DFT results

* CrBrClF (P1̄): r2SCAN+rVV10 volume 21.0 Å³ per atom
* CoSc₃C₄ (Immm), (001)-oriented surface, spin polarisation off: DFT-r2SCAN work function 1.96 eV
* MgCa₂O₂Cl₂ (I4/mmm): r2SCAN+rVV10 energy of formation -2.95 eV per atom
* Ni3GaBi2 (R-3m): DFT-r2SCAN net moment 0.00 μB per atom
* Pd₈P (Pnma), (111)-oriented surface: DFT-r2SCAN surface energy 1.48 J/m²
* Cu₃Ca₄Si₃ (P2₁/m): DFT-r2SCAN volume 21.8 Å³ per atom
* HgAsO₃ (P3̄1m), (101̄1)-oriented surface: r2SCAN+rVV10 semilocal ionisation energy 7.37 eV, semilocal electron affinity 5.49 eV
* tetragonal Ta₅Si₃: r2SCAN+rVV10 energy of formation -0.63 eV per atom [experimental value: formation enthalpy -334.9 kJ/mol]